With r2SCAN+SOC, we obtain for Ag₃SbBr₂F₆ in C2/m, no. 12 a spin splitting of the valence band of 0.00 meV, an α (VB spin splitting) of 0.00 eV Å, a conduction-band spin splitting Δc of 0.00 meV and a conduction band spin splitting parameter αc of 0.00 eV Å.
Calculations on NiRhF₆ in Fm3̄m, no. 225 with r2SCAN+U yield an average Bader charge of Ni of 1.62 e, an average Bader charge of Rh of 2.10 e and an average Bader charge of F of -0.62 e.
With r2SCAN meta-GGA, we obtain for TiIrGa2 in Cmcm a N(EF) of 0.41 per eV per atom.
Calculations on TiNi₃Ge₂ in P6₃/mmc, no. 194 with r2SCAN meta-GGA (remark: metallic, and in good metals electrons carry most of the heat) yield a bulk/shear modulus ratio of 2.69, a longitudinal sound velocity of 5.79 km/s, a vt of 2.89 km/s, a mean sound velocity vm of 3.24 km/s, a ΘD of 415 K and a minimum lattice thermal conductivity κ_min of 1.2 W/m·K.
With r2SCAN+rVV10, we obtain for C₉H₁₂Cl₂NO₄P in P1̄, no. 2 a C 2p orbital occupancy per atom of 2.8, a centroid of the occupied C 2p PDOS (E_VBM = 0) of -5.13 eV, a H 1s orbital occupancy per atom of 0.6, a centroid of the occupied H 1s PDOS (E_VBM = 0) of -5.81 eV, a P 3p orbital occupancy per atom of 1.3 and a centroid of the occupied P 3p PDOS (E_VBM = 0) of -5.78 eV.
With r2SCAN+U, we obtain for NiPd2O2(SeO4) in C2/c a maximum integrated spin magnetization within an atomic sphere of 1.65 μ_B.
With r2SCAN meta-GGA, we obtain for Sc₆Co₅Rh in Cmmm, no. 65 an average Bader charge of Sc of 1.45 e, an average Bader charge of Co of -1.37 e and an average Bader charge of Rh of -1.87 e.
With r2SCAN+rVV10, we obtain for C₄H₁₆Cl₄CuN₆ in C2/c, no. 15 a calculated energy band gap of 1.26 eV.